Simulation summary

(111)-oriented cubic CeO₆Ra₂Ru surface (space group Fm3̄m), on: cation | r2SCAN | adsorption energy of OH at a cation site -1.52 eV